Computed values

PBEsol predicts that trigonal TiMn$_{2}$O$_{6}$ (P$\bar{3}$1m) (remark: not the ground state) has a c$_{33}$ of 318.0 GPa, a c$_{44}$ of 159.1 GPa, a largest local magnetic moment (spin contribution) of 2.446 Bohr magnetons, a VRH Poisson's ratio of 0.270, an aggregate compressional wave velocity V$_{P}$ of 9.155 km s⁻¹ and an aggregate shear-wave velocity V$_{S}$ of 5.143 km s⁻¹.
HISS gives tetragonal Cs$_{2}$InCrI$_{2}$Cl$_{4}$ (I4/mmm) a magnetic moment of 0.30 Bohr magnetons per atom.
mBEEF predicts that trigonal Ba$_{2}$SrZr$_{2}$PbO$_{9}$ (P$\bar{3}$m1) has a formation energy from the elements of -3.04 eV per atom.
rVV10 gives Si substituting for Se (site 1 of 3) in HfSe3 (P21/m) (8.33% Si) a D(E) averaged from about 0.4 eV below to about 0.4 eV above E$_{F}$ of 0.280 states/eV per atom.
DD-RSH-CAM gives a manganese-for-iron substitution ($\mathrm{Mn_{Fe}}$) in monoclinic FeSO$_{4}$F (C2/c) (1 in 4) (remark: not the ground state) a calculated widest band gap in the vicinity of the Fermi level of 5.061 eV, a calculated HOMO-LUMO gap of 5.061 eV, a M$_{tot}$ per cell of 19 Bohr magnetons and a largest local magnetic moment (spin contribution) of 4.532 Bohr magnetons.
r2SCAN+SOC predicts that a rhodium-for-platinum substitution ($\mathrm{Rh_{Pt}}$) in Cr3Si-type Nb$_{3}$Pt (1 in 8) has a substitution energy of 0.57 eV.
PET-MAD-S 1.6 (machine-learned potential) gives hexagonal SrMgSi$_{4}$ (P6/mmm) a formation energy from the elements of -0.05 eV per atom.
DD-RSH-CAM predicts that Re substituting for Al in WAlO4 (C2/m) (1 in 8) (remark: doubtful) has a M$_{tot}$ per cell of 2 Bohr magnetons.
r2SCAN gives the trigonal Pb$_{4}$Cd$_{2}$Se$_{5}$Te (10$\bar{1}$0) surface (P$\bar{3}$m1) (3.7 Å film) an E$_{surf}$ of 0.39 J/m^2.
rVV10 predicts that Se substituting for Te (site 1 of 2) in Sn2S3Te (P1) (1 in 4) has a D(E) averaged from about 0.4 eV below to about 0.4 eV above E$_{F}$ of 0.193 states/eV per atom.
HSEsol predicts that the monoclinic Cu$_{2}$ZnSiSSe$_{3}$ (010) surface (Cm) (7.7 Å film) has an electron affinity (EA) of 3.86 eV.
r2SCAN gives a neutral zirconium-on-cobalt antisite defect ($\mathrm{Zr_{Co}}$) (6-fold site) in cubic Zr$_{4}$Co$_{7}$Ge$_{6}$ (Im$\bar{3}$m) (34-atom cell, from the pure elements) an E$_{f}$ of 0.87 eV.
vdW-DF2 predicts that the orthorhombic HfMoGe (100) surface (Pnma) (3.5 Å film) has a calculated electronic band gap of 0.00 eV.
r2SCAN predicts that a cobalt-for-rhodium substitution ($\mathrm{Co_{Rh}}$) (14-fold site) in tetragonal Rh$_{3}$NiAl$_{4}$ (P4/mmm) (1 in 12) has a lattice parameter a of 2.961 Å, a c lattice constant of 11.63 Å, an average bond length at the dopant site (14 nearest neighbors) of 2.703 Å and a change in average atomic volume of -0.882 %.
r2SCAN predicts that a neutral zirconium-on-magnesium antisite defect ($\mathrm{Zr_{Mg}}$) in cubic MgZrPdZn (F$\bar{4}$3m) (32-atom cell) (remark: doubtful: the average over energy may be far from the value at the Fermi level itself, and can even change the other way) has a D(E) averaged from about 0.4 eV below to about 0.4 eV above E$_{F}$ of 0.456 states/eV per atom.
LDA+U gives the monoclinic Al$_{2}$V$_{2}$O$_{7}$ (001) surface (C2/c) (14.5 Å film) a magnetic moment of 0.18 Bohr magnetons per atom.